Simulation summary

Formula; Space group; System; Theory; Result
trigonal Ni2Pd; P-3m1, no. 164; -; r2SCAN+rVV10; "electronic DOS in a window of about ±0.4 eV centered on the Fermi energy 1.142 states/eV per atom; spin polarisation in the vicinity of the Fermi level -72.30 %; maximum site-projected spin moment 0.858 Bohr magnetons"
tetragonal In4BaSi3; P4/mmm, no. 123; -; WC; electronic DOS in a window of about ±0.4 eV centered on the Fermi energy 0.497 states/eV per atom
fluorite-type CoSi2; -; germanium on the silicon site, dopant: Ge, 25%; DFT-PBEsol; electronic DOS in a window of about ±0.4 eV centered on the Fermi energy 0.377 states/eV per atom
HfTi2C3; P-3m1; -; TPSS; electronic DOS in a window of about ±0.4 eV centered on the Fermi energy 0.154 states/eV per atom
rhombohedral PtMg2Li; R-3m, no. 166; neutral magnesium antisite on the lithium site, (111)-oriented, in-plane biaxial strain of +2%, supercell size 32 atoms; LDA (VWN); electronic DOS in a window of about ±0.4 eV centered on the Fermi energy 0.358 states/eV per atom
CsCl-type LiHg; Pm-3m; Y substituting for Li, 1 in 16; DFT-r2SCAN; electronic DOS in a window of about ±0.4 eV centered on the Fermi energy 0.335 states/eV per atom
TiNiSi4; R-3m; -; DFT (LDA); electronic DOS in a window of about ±0.4 eV centered on the Fermi energy 0.349 states/eV per atom
CoPdO2 delafossite; -; antimony on the cobalt site, 1 in every 7 substituted; DFT-PBE; electronic DOS in a window of about ±0.4 eV centered on the Fermi energy 0.412 states/eV per atom